Computed values

When an In atom (bonded to 6 O; 3.74 Å from the defect) at interstitial H (charge -1; as H on metal; nearest metals Ga at 1.6 Å, Zn at 1.8 Å, Ga at 3.0 Å, Zn at 3.2 Å and Ga at 3.3 Å) in amorphous InGaZnO4 of low density (5.24 g/cm³) is calculated with DFT-r2SCAN (remark: not checked against measurements; a learned potential made the glass; usually not the lowest form at this charge; without the cell's charged background, about 0.2 eV higher per unit of positive charge; with the core hole its sign may differ), the initial-state ΔBE(In 1s) vs. the In mean in the defect-free film is 0.09 eV and the defect-induced initial-state shift in the In 1s binding energy of the same atom is 0.07 eV.
When the reaction [C5H7O2]* + Hf(NEtMe)4 → NEtMe* + [C5H7O2]Hf(NEtMe)3 (Hf(NEtMe)4 = tetrakis(ethylmethylamido)hafnium) at a full inhibitor layer of acetylacetone (enol) (bound by Hacac + NH2* → C5H7O2* + NH3; 3.4 per nm²), less one molecule per cell, on a-Si3N4 with 4.3 NH2/nm² and 4.3 NH/nm² (1.16 nm² cell, gas at 10 Pa) is calculated with transition-state theory on HSE06-D3(BJ)//r²SCAN+rVV10 (remark: not checked against measurements; crowded by its periodic images; from a constrained structure, not a true saddle; its edge-sharing tetrahedra may be unusually reactive; one patch of a glass that a learned potential made; the slab has a lower form; with estimated vibrations), the log10 of the first-order rate constant for reaction of the adsorbed species, in s⁻¹, at 250 °C is -28.0.